Simulation summary

Calculations on the (001) face of monoclinic Zn<sub>3</sub>In<sub>2</sub>O<sub>6</sub> (zinc indium oxide) (P2<sub>1</sub>/m, monoclinic) (3 O termination above 3 Zn, from the bulk band edges) with HSE yield an electron affinity of 4.84 eV. With r²SCAN, we obtain for the (001) face of monoclinic tin(IV) selenite (P2<sub>1</sub>/c, monoclinic) (SeO termination above O and O, from the bulk band edges) an electron affinity of 3.44 eV. With r2SCAN+U, we obtain for the (10-10) face of h-indium manganite (P6<sub>3</sub>cm, hexagonal) (O termination above MnInO, O and MnInO<sub>3</sub>, from the bulk band edges) an electron affinity of 4.36 eV. Calculations on the (11-22) surface of SrPdWO6 (P312) (ending in half a plane of O over O, half a plane of O and SrPdW, from the bulk band edges) with HSE yield an electron affinity of 4.90 eV. Calculations on the (01-12) face of rhombohedral CrMoF<sub>6</sub> (chromium molybdenum fluoride) (R-3, rhombohedral) (F termination above 2 F, from the bulk band edges) with HSE yield an electron affinity of 5.08 eV. Calculations on the (114) face of tetragonal ordered Hf<sub>0.5</sub>Zr<sub>0.5</sub>O<sub>2</sub> (I4<sub>1</sub>/a, tetragonal) (4 O termination above HfZr, from the bulk band edges) with r²SCAN yield an electron affinity of 3.40 eV. Calculations on the (111) surface of Gd2Ti2O7 (C2/m) (ending in O over GdO, from the bulk band edges) with r²SCAN yield an electron affinity of 2.09 eV. With HSE, we obtain for the (10-10) face of trigonal CTAS (P321, trigonal) (O termination above Ca, from the bulk band edges) an electron affinity of 2.22 eV. With HSE, we obtain for the (001) face of orthorhombic BaAg<sub>2</sub>SnS<sub>4</sub> (barium silver tin sulfide) (I222, orthorhombic) (Ag termination above 2 S, from the bulk band edges) an electron affinity of 3.81 eV. Calculations on the (001) face of orthorhombic ordered CdTe<sub>0.75</sub>Se<sub>0.25</sub> (Pmm2, orthorhombic) (half a plane of Cd termination above 2 Te, from the bulk band edges) with HSE yield an electron affinity of 4.10 eV. Calculations on the (111) surface of V2O3 (Iba2) (ending in 3 O over 2 O, from the bulk band edges) with r2SCAN+U yield an electron affinity of 3.87 eV. Calculations on the (001) face of monoclinic silver diphosphide (P2<sub>1</sub>/c, monoclinic) (P termination above Ag, from the bulk band edges) with r²SCAN yield an electron affinity of 3.98 eV. With r²SCAN, we obtain for the (010) face of monoclinic CaPb<sub>2</sub>UO<sub>6</sub> (calcium lead uranium oxide) (P2<sub>1</sub>/c, monoclinic) (O termination above O, from the bulk band edges) an electron affinity of 3.96 eV. Calculations on the (001) face of orthorhombic ZrSnS<sub>3</sub> (zirconium tin sulfide) (Pnma, orthorhombic) (S termination above Sn, from the bulk band edges) with HSE yield an electron affinity of 4.36 eV. Calculations on the (100) face of monoclinic CsSb<sub>2</sub>F<sub>7</sub> (C2/c, monoclinic) (half a plane of F termination above SbF, from the bulk band edges) with HSE yield an electron affinity of 2.33 eV. Calculations on the (110) surface of CaSnO3 (Imma) (ending in half a plane of CaO over O, from the bulk band edges) with r²SCAN yield an electron affinity of 3.69 eV. With HSE, we obtain for the (001) surface of CuAuF4 (P-1) (ending in Au over F, from the bulk band edges) an electron affinity of 5.75 eV. With r²SCAN, we obtain for the (101) surface of BaMn2As2 (I4/mmm) (ending in As over Mn, from the bulk band edges) an electron affinity of 3.95 eV. Calculations on the (110) face of tetragonal AgBSe<sub>2</sub> (I-42d, tetragonal) (Se termination above AgB, from the bulk band edges) with r²SCAN yield an electron affinity of 3.24 eV. Calculations on the (100) face of monoclinic C<sub>8</sub>HN<sub>4</sub>O<sub>2</sub>Rb (P2<sub>1</sub>/c, monoclinic) (OH termination above RbCN<sub>2</sub>, from the bulk band edges) with r2SCAN+rVV10 yield an electron affinity of 3.97 eV. With HSE, we obtain for the (100) surface of BaLu2O4 (Pnma) (ending in half a plane of Ba over O, from the bulk band edges) an electron affinity of -0.91 eV. With r²SCAN, we obtain for the (010) face of orthorhombic Rb<sub>2</sub>Be<sub>2</sub>Si<sub>2</sub>O<sub>7</sub> (Pnn2, orthorhombic) (Rb<sub>2</sub>O termination above Si, from the bulk band edges) an electron affinity of -0.36 eV. With r²SCAN, we obtain for the (011) face of orthorhombic Ca<sub>3</sub>SiO (Imma, orthorhombic) (half a plane of O termination above 2 Ca, from the bulk band edges) an electron affinity of 2.85 eV. Calculations on the (110) face of tetragonal BaCa<sub>4</sub>Cu<sub>2</sub>N<sub>4</sub> (barium calcium copper nitride) (P4/ncc, tetragonal) (half a plane of Ba termination above CuN<sub>2</sub>, from the bulk band edges) with HSE yield an electron affinity of 1.29 eV. Calculations on the (010) surface of Y2Au5F21 (P2/c) (ending in 2 F over 2 F, Au, 2 F, Au2F4 and 2 F, from the bulk band edges) with r²SCAN yield an electron affinity of 7.94 eV. Calculations on the (001) face of triclinic BiRuO<sub>5</sub> (bismuth ruthenium oxide) (P1, triclinic) (O termination above O and O, from the bulk band edges) with r2SCAN+rVV10 yield an electron affinity of 6.64 eV. With r2SCAN+U, we obtain for the (001) surface of FeSn(PO4)2 (P21/m) (ending in O over P, from the bulk band edges) an electron affinity of 6.74 eV. With r2SCAN+rVV10, we obtain for the (010) face of monoclinic CsHg<sub>5</sub>Cl<sub>11</sub> (cesium mercury chloride) (C2/m, monoclinic) (2 Cl termination above 2 Hg, from the bulk band edges) an electron affinity of 4.51 eV. Calculations on the (331) face of cubic Ba<sub>2</sub>RuH<sub>6</sub> (barium ruthenium hydride) (Fm-3m, cubic) (2 H termination above BaH, from the bulk band edges) with r²SCAN yield an electron affinity of 1.39 eV. Calculations on the (001) face of monoclinic C<sub>8</sub>H<sub>12</sub>MgN<sub>2</sub>O<sub>8</sub> (P2<sub>1</sub>/c, monoclinic) (half a plane of O termination above H, 2 H, O, C, CHO, CH<sub>2</sub>N, MgC<sub>2</sub>O<sub>2</sub>, CH<sub>2</sub>N, CHO, C, O, 2 H, H, 2 O and H, from the bulk band edges) with r2SCAN+rVV10 yield an electron affinity of 2.59 eV. With HSE, we obtain for the (001) face of monoclinic BiAsN (Cm, monoclinic) (Bi termination above As, from the bulk band edges) an electron affinity of 3.18 eV. With r²SCAN, we obtain for the (010) surface of MgTa2S4 (Imm2) (ending in 2 S over 2 Ta, from the bulk band edges) an electron affinity of 5.30 eV.